Calculated properties

Crystal, Space group, System, Method, Remark, Result
gas-phase reaction FeCpH(CO)2 → FeCpH(CO) + CO, -, -, CCSD(T)//PBE0-D3(BJ), a large T1 diagnostic, ΔH_diss(298 K) of the bond 207.0 kJ/mol
otherwise H-covered Ge(110), -, "reaction SiH3* + H* → SiH2* + H2(g) (elimination from an adsorbed fragment; the group's H leaves with the other site's H) at two bonded surface atoms (Ge-SiH3 and Ge-H), 1.36 nm² cell", rev-vdW-DF2//r2SCAN+rVV10, not checked against measurements, reaction energy to separated products at the most favorable site found 1.45 eV
Fe, Im3̄m, fully relaxed (110)[11̄1] shear deformation, DFT (PBEsol), -, lowest Christoffel eigenvalue ρv² over all propagation directions at 17.5% shear strain 1.7 GPa
B₆Ca₃Rh₈, Fmmm, "r2SCAN-relaxed structure, a < b < c", r2SCAN+SOC, -, ballistic conductance per unit area across the (111) plane 0.351 ×10¹⁵ S/m²
bare Ru(0001) slab, -, "(cyclopentadienyl)tris(dimethylamido)hafnium adsorbed, cell footprint 1.01 nm², gas pressure set to 10 Pa", transition-state theory on rev-vdW-DF2//r2SCAN+rVV10, this method missed its lab check on desorption; crowded by its periodic images, "log10 of the fractional coverage of physisorbed or chemisorbed intact molecules in equilibrium with the gas at 250 °C, not counting reactions 0.0"
I41/amd TiO₂ (anatase) as a freestanding (101) slab 4 cation layers thick, -, "2×1 in-plane cell, uptake of 2 HF per face per 39 Å²", r2SCAN+rVV10, not checked against measurements, average bond length of surface F bonded to 1 cation 1.79 Å; average Bader charge of surface F bonded to 1 cation -0.64 e; mean d(M–O_3c) at the surface 1.95 Å; mean Bader charge of 3-coordinate oxygen at the surface -1.18 e; mean cation–OH bond distance for 2-fold coordinated OH at the surface 2.00 Å; Bader group charge averaged over surface OH species with 2-fold cation coordination -0.60 e
amorphous Ga2O3, -, "Ga atom (bonded to 4 O; to 5 O without the defect; 2.27 Å from the defect) at an O vacancy (charge +2; the missing O was bonded to 4 Ga; nearest metals Ga at 2.1 Å, Ga at 2.2 Å, Ga at 2.3 Å, Ga at 2.4 Å and Ga at 3.3 Å)", r2SCAN meta-GGA, "not checked against measurements; a learned potential made the glass; without the cell's charged background, about 0.2 eV higher per unit of positive charge; with the core hole its sign may differ", initial-state contribution to the Ga 1s binding energy shift from the average over Ga atoms in the defect-free film 0.13 eV; initial-state Ga 1s core-level binding energy shift relative to the same atom in the defect-free structure 0.23 eV
a single Mo adatom on Mo(110) with Pt in a quarter of its top layer, -, -, transition-state theory on RPBE with r2SCAN+rVV10's prefactor, "not checked against measurements; the added element's arrangement is assumed; the prefactor is assumed, and may be tenfold off", adatom-surface atom exchange rate per path at 25 °C 0.00038 s⁻¹; adatom-surface atom exchange rate per path at 100 °C 0.58 s⁻¹; adatom-surface atom exchange rate per path at 250 °C 2400 s⁻¹; adatom-surface atom exchange rate per path at 400 °C 250000 s⁻¹
MoSi₂, I4/mmm, "suspended (110)-oriented film, 1.13 nm in thickness,, 5 atomic layers thick, top surface covered by an ordered nitrogen overlayer at 5.6 atoms nm⁻²", PBEsol on rescaled r2SCAN geometries, -, density of states at the Fermi energy per conductor atom 0.323 states/(eV atom)
H-terminated Si(111) (one H per surface Si atom), -, "ordered monolayer of the alkene C12H7F17 (Si-H* + R-CH=CH2 → Si-CH2CH2R*, R = 1H,1H,2H,2H-perfluorodecyl), coverage 2.23 molecules nm⁻², 2 per surface cell", optB88-vdW on rev-vdW-DF2 geometries, not checked against measurements, monolayer formation energy per molecule from the uncoated substrate and the vapor (negative values favorable) -2.48 eV
amorphous In-Ga-Zn oxide (In:Ga:Zn = 1:3:2), -, "Ga atom (bonded to 5 O; 3.95 Å from the defect) at interstitial H (charge -1; as a hydroxyl; nearest metals Zn at 2.6 Å, Ga at 2.6 Å, Ga at 2.7 Å, In at 3.3 Å and In at 3.3 Å)", r2SCAN meta-GGA, "such values missed their lab check; a learned potential made the glass; metals trap two of the electrons, and in HSE06 such forms are almost never as stable as charge +1", ⁷¹Ga quadrupolar coupling constant C_Q 12.4 MHz; EFG asymmetry parameter η 0.78
4H-CSi, -, "B at the Si position neighboring O at the C position, 4H polytype, charge 0, spin 1/2, on the hexagonal site of C and the quasi-cubic site of Si, about Cs symmetry, nucleus: Si with 4 C at 1.88 to 1.90 Å, 2.64 Å from the atom with the most spin, mean of 2 alike", PBEsol on HSE06 geometries, the isotropic part lacks core polarization, ²⁹Si isotropic hyperfine coupling constant -38.3 MHz; axial spin-dipolar term b of the ²⁹Si A-tensor (A∥ = a_iso + 2b) -1.24 MHz
C at 8 atoms per nm² sandwiched by CsCl-type RhAl(110) on either side, -, "bottom-to-top order, close-packed directions parallel", r2SCAN meta-GGA, this method missed its lab check; an idealized interface, "W_sep,min 2.56 J m⁻²"
baddeleyite-type HfO₂, -, "La at the Hf position neighboring an O vacancy, charge +2, spin 1/2, on the O site with 3 Hf at a mean 2.08 Å, about C1 symmetry, nucleus: O with 3 Hf at 2.13 to 2.59 Å and 1 O at 2.39 Å, with the most spin", r2SCAN on HSE06 geometries, in a test radical the isotropic part was over 25% off the all-electron value, Fermi contact hyperfine coupling a_iso of ¹⁷O -83.4 MHz; anisotropic ¹⁷O hyperfine coupling constant b (A∥ = a + 2b) -97.7 MHz
"(001)-stacked superlattice of MgO and CaO, both in the sodium chloride structure", -, "3 cation layers alternating with 1, no applied stress, P4/mmm space group", r2SCAN+rVV10, not checked against measurements, average bond length at the Mg sites 2.159 Å; minimum bond length around Mg 2.029 Å; effective coordination number of Mg 5.8; maximum displacement of magnesium atoms from their ideal sites 0.12 Å; average bond length at the Ca sites 2.229 Å; minimum bond length around Ca 2.201 Å
CH₂NHC* ⟶ CH₂NC* + H* at the Ni-terminated (100) facet of δ-phase Ni₂Si (lattice constants b < a < c), -, -, r2SCAN+rVV10//rev-vdW-DF2, not checked against measurements, reaction energy for separately adsorbed reactants and products -0.19 eV
the reaction Rh(CH2CHCHCH2)(Cp)* → Rh(cyclo[CCHCHCHCH])(CH2CHCHCH2)* + H* on Rh(211), -, -, optB88-vdW//rev-vdW-DF2, the same calculation in rev-vdW-DF2 missed its lab check, "forward barrier E_a,fwd, referenced to the adsorbed reactant 0.61 eV; saddle-point energy with respect to the gaseous reactant -3.18 eV"
free-standing (100) slab of polar orthorhombic (Pca21) ZrO₂ with 6 cation layers, -, "polarization along c, H₂O adsorbed on both sides, 1 per side per 26 Å² surface cell", one-shot HSE06 on r2SCAN+rVV10 orbitals and geometries, not checked against measurements, "relative energy (references: bulk monoclinic P21/c and free H₂O, 0 K) 160.7 meV per cation; E_rel of the parent crystal (reference: bulk monoclinic P21/c) 62.4 meV per cation"
Cu, Fm3̄m, "pair of substitutional molybdenum (replacing copper) and interstitial hydrogen atoms, 108-site supercell, pair separation 3.22 Å, 3 common host neighbors, H coordinated by 6 Cu", r2SCAN meta-GGA, not checked against measurements, "E_bind (> 0 attractive, < 0 repulsive) -0.130 eV"
Ca-doped monoclinic ZrO₂ (P21/c) with Ca on 3.12% of cation sites and charge-compensating vacancies on 1.56% of O sites, -, "in-plane lattice fixed to the polar phase's (111) plane at +2% biaxial strain, most stable orientation of this phase, one Zr₃₁CaO₆₃ special quasirandom structure", r2SCAN+rVV10, -, volumetric mass density 5.895 g/cc; effective polar-mode frequency 337 cm-1
the reactant complex of the gas-phase reaction CH3CH2OH + Si(NH2)(OSiH3)3 → NH3 + Si(OSiH3)3(OCH2CH3), -, singlet; second reactant: a molecular model of an amino group on oxide; surface modeled: silicon oxynitride, r2SCAN-D4//ωB97X-D3(BJ), not checked against measurements, relative enthalpy at 298 K (vs. separated reactants) -32.5 kJ/mol
"Ir (111) surface, no adsorbates", -, "etch step O2(g) → O (on 1 Ir) + O (on 3 Ir) (O2 breaking its O-O bond), 1.02 nm² slab cell", RPBE//r2SCAN+rVV10, not checked against measurements, ΔE_ads before reaction (negative if bound) -0.71 eV
w-GaN:In with In at 33.3% of cation sites, -, "(0001) film, biaxial strain ε = -2%, one Ga₃₂In₁₆N₄₈ quasirandom cell, no domain walls", DFT-LDA, not checked against measurements, piezoelectric coefficient e33 0.74 C/m²; piezoelectric coefficient e31 -0.72 C/m²; piezoelectric coefficient e15 -0.48 C/m²; effective e31 of a clamped film -0.93 C/m²
dication [Ga(CN)(H₂O)₅]²⁺ in water, -, "octahedral, singlet, ligand bound by 1 C; ligand, in any protonation state: cyanide", ωB97M-V/SMD//B3LYP-D4 with no outer waters, -, energy of the highest occupied molecular orbital -12.157 eV; LUMO level (possibly a diffuse orbital) 0.249 eV; ΔE_solv (continuum model) -1089.4 kJ/mol; molecular dipole moment referenced to the center of mass 18.68 D
bimolecular gas-phase exchange NbCl₅ + AlI₃ → NbCl₄I + AlClI₂, -, -, ωB97X-D3(BJ), -, "Nb–Cl bond distance (reacting bond, first reactant) 2.30 Å; Nb–Cl Mayer bond order in the first reactant (reacting bond) 1.13; atomic charge of Nb in the first reactant from Hirshfeld population analysis 0.74 e; length of the reacting Al–I bond in the second reactant 2.43 Å; Mayer bond order (MBO) of the reactive Al–I bond in the second reactant 1.29; charge on the aluminum centre in the second reactant by Hirshfeld partitioning 0.35 e"
aqueous Ge–O cleavage reaction between F⁻ and Ge(OH)₃-OSiH₃ (a molecular model of the oxide of SiGe), -, "3 added explicit waters, c(etchant) = 1 mol/L, along the associative path", PBE0-D3(BJ)/SMD//B3LYP-D4, this method missed its lab check, "Gibbs free energy of the reactant complex relative to the separated reactants at 25 °C 6.6 kJ/mol; Gibbs free energy of the first transition state (Ge-F bond formation) relative to the separated reactants at 25 °C 23.3 kJ/mol; Gibbs energy of the addition intermediate at 25 °C measured from the isolated reactants 9.9 kJ/mol; relative free energy of TS2 at 25 °C (Ge-O cleavage, separated reactants taken as zero) 52.3 kJ/mol; Gibbs free energy of the product complex relative to the separated reactants at 25 °C 20.9 kJ/mol"
cubic AlSb, -, In at the Al position, r2SCAN+rVV10 with HSE06 band edges, -, only stable charge state 0.00 e
"Zr–Tc pair (neutral atoms, isolated)", -, "lowest electronic state found, classical scattering, repulsive part of the potential, vs. center-of-mass energy", scalar-relativistic MP2, "not checked against measurements; less sure, as one determinant describes the pair poorly; far from CCSD(T), as second order isn't enough", transport cross section at 100 eV 4.35 Å²; transport cross section at 300 eV 2.97 Å²; transport cross section at 1000 eV 1.73 Å²; transport cross section at 3000 eV 0.904 Å²
an adlayer of atomic Br on Si/Ti-terminated C54-TiSi2(131) (axes a < b < c), -, 1.11 nm² cell, harmonic free energies on RPBE//rev-vdW-DF2, "not checked against measurements; rough, and ignores reactions", equilibrium surface coverage at 200 °C under 10 Pa of Br₂ 5.4 per nm²; equilibrium surface coverage at 300 °C under 10 Pa of Br₂ 5.4 per nm²; equilibrium surface coverage at 400 °C under 10 Pa of Br₂ 5.4 per nm²
polar orthorhombic (Pca21) Hf0.5Zr0.5O2 with Y on 6.25% of the cation sites and compensating vacancies on 1.56% of the O sites, -, "(001) film at -3% biaxial strain, one quasi-random Hf15Zr15Y2O63 cell", r2SCAN+rVV10, -, mean q_B(Y) 2.23 e; mean q_B(Hf) 2.72 e; mean q_B(Zr) 2.68 e; mean q_B(O) -1.36 e
reactant complex of the gas-phase insertion WH2Cp2 + SiH2 → WH(SiH3)Cp2, -, singlet state, PW6B95-D3(BJ)//ωB97X-D3(BJ), not checked against measurements, relative enthalpy at 298 K (vs. separated reactants) -111.1 kJ/mol
C11b Ni₂Ta, -, geometry optimized at the r²SCAN level, HSE06 + Boltzmann transport with a constant relaxation time, the same calculation in r2SCAN missed its lab check on Hall coefficients for a constant mean free path; the lattice has imaginary phonons at 295 K in one or more functionals, "ordinary low-field Hall coefficient R_H for B ∥ a at 295 K (negative for electrons) 2.19 ×10⁻¹⁰ m³/C; low-field ordinary Hall coeff. (295 K, B ∥ c, n-type negative) 1.75 ×10⁻¹⁰ m³/C; low-field ordinary Hall constant at 295 K, averaged over field directions (positive if hole-like) 2.05 ×10⁻¹⁰ m³/C"